Simulation summary

We ran GGA-PBEsol on the Pd-Cu compound PdCu₅ (P6̄2m) (keeping the PdZn₅ lattice) and found that its mean density of states in a window of roughly ±0.2 eV centred on EF is 0.383 states/eV per atom, its Drude plasma energy ħω_p averaged over directions is 6.846 eV, its free-carrier plasma energy in the ab plane is 7.008 eV, its intraband plasma energy for polarisation parallel to the c axis is 6.509 eV, its direction-averaged ρλ is 8.562 10⁻¹⁶ Ω m² and its (ρλ)_ab is 8.147 10⁻¹⁶ Ω m².
We ran HSE on the La-Rh-In compound La₃Rh₂In₃ (P6̄2m) and found that its mean density of states in a window of roughly ±0.2 eV centred on EF is 0.577 states/eV per atom.
We ran DFT-LDA on AgCuZn4 (P4/mmm) and found that its mean density of states in a window of roughly ±0.2 eV centred on EF is 0.315 states/eV per atom.
We ran WC on InAl2P3 (Immm) and found that its mean density of states in a window of roughly ±0.2 eV centred on EF is 0.448 states/eV per atom.